Calculated properties

HSE06 on r2SCAN geometries run on amorphous InGaZnO4 with a low mass density of 4.75 g cm⁻³, Zn atom (bonded to 3 O; 3.40 Å from the defect) at interstitial H (charge -1; as a hydroxyl; nearest metals Zn at 2.4 Å, In at 2.7 Å, Ga at 3.0 Å, Zn at 3.4 Å and Zn at 4.0 Å) (remark: such values missed their lab check; a learned potential made the glass; metals trap two of the electrons, and in HSE06 such forms are almost never as stable as charge +1; includes a lasting rearrangement of the glass) finished: quadrupole coupling C_Q of ⁶⁷Zn = 46.9 MHz